Simulation summary

When the Y-Y pair (Y$_{\mathrm{La}}$–Y$_{\mathrm{La}}$) in hexagonal La$_2$O$_3$ (P$\bar{3}$m1) (q = +1, S = 1/2, approximate Cs symmetry) is calculated with HSE06, the combined contribution of all lanthanum atoms to the net spin magnetisation is 0.00 electrons, the combined contribution of all oxygen atoms to the net spin magnetisation is 1.02 electrons and the combined contribution of all yttrium atoms to the net spin magnetisation is -0.02 electrons.
We ran PBEsol on HSE06 geometries on La on Zr's site next to La on Zr's site in ZrSiO4 (I41/amd) (charge -1, spin 1/2, about Cs symmetry) and found that its combined contribution of all lanthanum atoms to the net spin magnetisation is 0.03 electrons, its combined contribution of all oxygen atoms to the net spin magnetisation is 0.99 electrons, its combined contribution of all silicon atoms to the net spin magnetisation is -0.01 electrons and its combined contribution of all zirconium atoms to the net spin magnetisation is -0.01 electrons.